Computed values

Calculations on Fe9Na7O18 in P-1, triclinic with r2SCAN+U+rVV10 yield a magnetization M of 0.0 μB/atom.

With DFT-r2SCAN, we obtain for CsNb2Ir17 in P-3m1 a magnetization M of 0.0 μB/atom.

Calculations on La4PtSe3 in Cmmm, orthorhombic with r2SCAN+rVV10 yield a magnetization M of 0.0 μB/atom.

Calculations on Ba2NaO6Tc in Fm-3m, cubic with vdW-DF-cx yield a magnetization M of 0.0 μB/atom.

With DFT-r2SCAN, we obtain for BaHf2ZrN4 in R-3m a magnetization M of 0.0 μB/atom.

Calculations on KSc3In2Se2S4 in C2/m with r2SCAN+rVV10 yield a magnetization M of 0.0 μB/atom.

Calculations on O4TiV in P4_2/m, tetragonal with DFT-r2SCAN (remark: the magnetic order is undecided) yield a magnetization M of 0.2 μB/atom.

Calculations on Gd8Ti4O19 in P-1 with DFT-r2SCAN (remark: the magnetic order is undecided) yield a magnetization M of 0.0 μB/atom.

Calculations on O6PtTi2 in P4_2/mnm, tetragonal with DFT-r2SCAN yield a magnetization M of 0.0 μB/atom.

With DFT-r2SCAN, we obtain for BaGeHfN3Sc3 in Cmcm, orthorhombic a magnetization M of 0.0 μB/atom.

With r2SCAN+rVV10, we obtain for CdHg3S4 in I-42m, tetragonal a magnetization M of 0.0 μB/atom.

With DFT-r2SCAN, we obtain for Ge5Ir6K3Si in Imm2, orthorhombic a magnetization M of 0.0 μB/atom.

With r2SCAN+rVV10, we obtain for Ba2HfO6Pt in Fm-3m, cubic a magnetization M of 0.0 μB/atom.

Calculations on β-NaFeO2-type magnesium tin nitride with DFT-HSE06 yield a magnetization M of 0.0 μB/atom.

With DFT-r2SCAN, we obtain for Al5NbSiTi in P4/mmm, tetragonal a magnetization M of 0.0 μB/atom.

Calculations on BiCu7K40O16Se8 in Imm2, orthorhombic with HSEsol yield a magnetization M of 0.0 μB/atom.

Calculations on GePb2SnTe4 in Pm, monoclinic with r2SCAN+rVV10 yield a magnetization M of 0.0 μB/atom.

With DFT-r2SCAN, we obtain for H5Ni2Zr2 in Amm2, orthorhombic a magnetization M of 0.0 μB/atom.

Calculations on Cd4Ge2Li2Mg11Te18 in C222, orthorhombic with DFT-r2SCAN yield a magnetization M of 0.0 μB/atom.

Calculations on pyrochlore Hg2O7Ta2 with DFT-HSE06 yield a magnetization M of 0.0 μB/atom.

Calculations on Pr3Sm2Ge3 in P63/mcm with DFT-PBEsol (remark: 4f moments left out) yield a magnetization M of 0.0 μB/atom.

With DFT-r2SCAN, we obtain for AlNb3O6 in P6322 a magnetization M of 0.0 μB/atom.

With DFT-r2SCAN, we obtain for GaN2Sc in P3m1, trigonal a magnetization M of 0.0 μB/atom.

Calculations on 2H-molybdenum ditelluride in P6_3/mmc, hexagonal with DFT-r2SCAN yield a magnetization M of 0.0 μB/atom.